Calculated properties

PBEsol run on V₂FeCo₃ [C2, monoclinic] finished: ⟨d⟩ from the Fe site to its 12 NNs = 2.496 Å